MnCuCs2I6 (I4/mmm)
functional: r²SCAN+U+rVV10 shifted to the HSE06 gap
zero-frequency electronic refractive index: 2.92
ε_∞: 8.52
refractive index n (λ = 589 nm): 1.77
Δn (long-wavelength limit): 0.730
optical birefringence at 589 nm: 0.428
direct-transition absorption onset at α = 1 × 10⁴ cm⁻¹: 0.88 eV